According to PW6B95-D3(BJ)//ωB97X-D3(BJ), the gas-phase ligand exchange MoH2Cl3 + AlH3 → MoH3Cl2 + AlH2Cl (remark: not checked against measurements) has a molar reaction enthalpy Δ_rH at T = 298 K of -58.8 kJ mol⁻¹.
At the ωB97M-V//ωB97X-D3(BJ) level, SiCl₃NH₂ + NH₃ → SiCl₂(NH₂)₂ + HCl (gas-phase protonolysis) shows a molar reaction enthalpy Δ_rH at T = 298 K of 13.7 kJ mol⁻¹, a reaction free energy ΔG at 100 °C and 1 bar of 17.5 kJ mol⁻¹, a reaction free energy ΔG at 200 °C and 1 bar of 18.1 kJ mol⁻¹, a reaction free energy ΔG at 300 °C and 1 bar of 18.5 kJ mol⁻¹ and a reaction free energy ΔG at 400 °C and 1 bar of 18.7 kJ mol⁻¹.
According to ωB97M-V//ωB97X-D3(BJ), the homogeneous gas reaction Sn(CH₃)₄ + OH → Sn(CH₂)(CH₃)₃ + H₂O (abstraction route) has a molar reaction enthalpy Δ_rH at T = 298 K of -59.9 kJ mol⁻¹, a reaction free energy ΔG at 100 °C and 1 bar of -74.5 kJ mol⁻¹, a reaction free energy ΔG at 200 °C and 1 bar of -78.4 kJ mol⁻¹, a reaction free energy ΔG at 300 °C and 1 bar of -82.3 kJ mol⁻¹ and a reaction free energy ΔG at 400 °C and 1 bar of -86.1 kJ mol⁻¹.
At the CCSD(T)//ωB97X-D3(BJ) level, the gas-phase ligand exchange SiBr4 + Ga(CH3)3 → SiBr3CH3 + Ga(CH3)2Br (remark: not checked against measurements) shows a molar reaction enthalpy Δ_rH at T = 298 K of -96.1 kJ mol⁻¹.
At the PBE0-D3(BJ)//ωB97X-D3(BJ) level, the gas-phase abstraction Ga(CH3)3 + O → Ga(CH2)(CH3)2 + OH shows a molar reaction enthalpy Δ_rH at T = 298 K of -19.4 kJ mol⁻¹.
At the PBE0-D3(BJ)//ωB97X-D3(BJ) level, W(CH₃)₅Cl + HCl → W(CH₃)₄Cl₂ + CH₄ (gas-phase protonolysis) (remark: the same calculation in ωB97M-V missed its lab check on transition metals' reaction enthalpies) shows a molar reaction enthalpy Δ_rH at T = 298 K of -136.1 kJ mol⁻¹.
According to PW6B95-D3(BJ)//ωB97X-D3(BJ), the gas-phase silylation reaction WOF₄ + Si₂Cl₆ → WO(SiCl₃)F₃ + SiCl₃F (remark: not checked against measurements) has a molar reaction enthalpy Δ_rH at T = 298 K of -12.4 kJ mol⁻¹.
According to r2SCAN-D4//ωB97X-D3(BJ), the gas-phase abstraction step Co(TMEDA)Cl₂ + NH₂ → Co(CH₃N(CH₂)CH₂CH₂N(CH₃)CH₃)Cl₂ + NH₃ (tmeda: tetramethylethylenediamine) (remark: the same calculation in ωB97M-V missed its lab check on transition metals' reaction enthalpies; spin-contaminated) has a molar reaction enthalpy Δ_rH at T = 298 K of -118.3 kJ mol⁻¹.